Crystal  Symmetry  Theory  Remark  Result
tetragonal Rh4Ga3Ge  P4/mmm  DFT-r2SCAN  metallic, and in good metals electrons carry most of the heat  B/G 3.65; longitudinal sound velocity vL 5.14 km s⁻¹; transverse acoustic velocity 2.30 km s⁻¹; average speed of sound 2.60 km s⁻¹; Debye temperature TD 323 K; lower limit of lattice thermal conductivity 0.95 W/(m·K)
trigonal Ti4Pd3Zn2  P-3m1  DFT-r2SCAN  -  ΔHf -0.41 eV atom⁻¹
orthorhombic CoRu2O6  Cmmm  r2SCAN+U  -  ΔHf -1.23 eV atom⁻¹
hexagonal AlSe  P63mc  r2SCAN+rVV10  -  density of states effective mass for electrons 1.4 m₀; conduction-band effective DOS at 300 K 4e+19 per cm³; energy separation to the next conduction band 0.00 eV; effective hole mass 0.55 m₀; density of states effective mass of holes 1.5 m₀; effective valence band density of states (300 K) 4.8e+19 per cm³
orthorhombic CsTlZnF6  Imma  DFT-r2SCAN  -  Eg (r2SCAN, no SOC) 2.10 eV
tetragonal CoIr4Ga3  I4/mmm  DFT-r2SCAN  -  DOS(EF) (with SOC) 0.20 per eV per atom
orthorhombic Ag4Au3  Immm  DFT-r2SCAN  -  λ_dip (reflectance) 430 nm; minimum reflectance of the dip 35 %
orthorhombic SrLa4As5  Immm  r2SCAN+rVV10  -  elastic constant C44 20.8 GPa; elastic constant C55 54.5 GPa; elastic constant C66 20.8 GPa
KNa2Ni2O4  P21/c  r2SCAN+U  -  electron effective mass along the b axis 30 m₀
CaMnO3  Cmcm  r2SCAN+U  -  magnitude of CQ(Mn) 27.0 MHz; highest nuclear quadrupole resonance frequency of manganese 7.34 MHz
La2Rh2Ga3  C2/m  DFT-r2SCAN  -  optical reflectivity R at 450 nm 50 %; optical reflectivity R at 550 nm 52 %; optical reflectivity R at 633 nm 55 %; optical reflectivity R at 650 nm 55 %
monoclinic Zr2CoBi  P21/m  DFT-r2SCAN  -  elastic constant C11 182 GPa; elastic constant C12 56.9 GPa; elastic constant C13 73.0 GPa; elastic constant C22 162 GPa; elastic constant C23 87.8 GPa; elastic constant C33 162 GPa
monoclinic BiNiO3  P21/m  r2SCAN+U  -  first-order pressure coefficient of the electronic gap -0.8 meV/GPa; calculated band-gap deformation potential dE_g/d ln V 0.13 eV; calculated dE_g^dir/d ln V 0.12 eV; relative change in magnetic moment per unit volumetric strain, (dM/M)/(dV/V) 0.13; bulk modulus of elasticity 149 GPa
Sc2IrPd3Si4  P-4m2  DFT-r2SCAN  -  elastic constant C11 223 GPa; elastic constant C12 122 GPa; elastic constant C13 142 GPa; elastic constant C33 219 GPa; elastic constant C44 47.0 GPa; elastic constant C66 94.6 GPa
monoclinic K4Tl3Br8  C2/m  r2SCAN+rVV10  -  mean atomic volume 35.3 Å³/atom
Ir4ZnAl3  Pmmm  DFT-r2SCAN  -  mean atomic volume 13.4 Å³/atom
pyrochlore Hg2Mn2SF6  -  DFT-HSE06  -  calculated band gap Eg 1.23 eV
La4Ni3Rh  Pmm2  DFT-r2SCAN  -  zz component of the Rh electric-field-gradient tensor in its principal axis system 3.87 ×10²¹ V/m²; EFG asymmetry (Rh) 0.27
orthorhombic SrLaAuSe2S  Cmcm  r2SCAN+rVV10  -  electron band mass 0.28 m₀
trigonal SrPdUO6  P-31c  DFT-r2SCAN  -  energy separation between the two highest valence bands 0.00 eV
cubic NiRuZnAl  F-43m  DFT-r2SCAN  -  ε2^inter(3 eV) 11; ε2^inter(5 eV) 4.3
tetragonal NiRh3Ga2  P4/mmm  DFT-r2SCAN  -  magnetization M 0.31 μB per atom
hexagonal Pt2SnSi2  P63/mmc  DFT-r2SCAN  -  ΔHf -0.57 eV atom⁻¹
triclinic SrB4O6F2  P-1  DFT-r2SCAN  -  electron band mass 0.65 m₀